Within hybrid DFT (HSE06), a neutral vacant Te site (site 2 of 2) in Zn3Cd3S4Te2 (P3m1) (36-atom cell) is found to have a computed widest gap near the Fermi level of 1.348 eV and a computed gap between filled and empty levels of 1.348 eV.
Sc6C2Bi3 (I4/mmm) was studied in DFT (LDA) (remark: doubtful: it includes the strain energy of another functional's geometry), where its energy of formation equals -0.72 eV per atom.
Within DFT (r2SCAN), Al2C (P-3m1) is found to have a lattice constant a of 3.075 Å, a lattice constant c of 4.486 Å, a density of 2.983 g/cm³, a mean distance to the nearest neighbour of 2.056 Å and a shortest distance between two atoms of 2.056 Å.
Within hybrid DFT (HSE06), Al4Ga3ZnSr2 (P-4m2) is found to have a density of states within about 0.4 eV of the Fermi level of 0.196 states/eV per atom.
A neutral Ti vacancy in TiRhCuAl (F-43m) (32-atom cell) was studied in DFT (r2SCAN), where its density of states within about 0.4 eV of the Fermi level equals 0.665 states/eV per atom.
A thin (010)-oriented layer of In5Ge (about 8 Å thick) was studied in SG4, where its work function equals 3.80 eV.
Within DFT (r2SCAN), a (10-10) slab of Ru6Nb2TaTi3 (P-3m1) (3.8 Å film) is found to have a computed band gap of 0.00 eV.
A (10-10) slab of Zn6Y2Ge3 (P-62m) (6.5 Å film) was studied in SG4, where its density of states within about 0.2 eV of the Fermi level equals 0.426 states/eV per atom.